DFT results

PET-OMat-S (machine-learned potential) predicts that a neutral Ga vacancy defect (Vac_Ga) (3-fold site) in Ga2Al4N3P3 [P3m1] (48-atom supercell, referenced to the pure elements) has a ΔEf of 4.51 eV.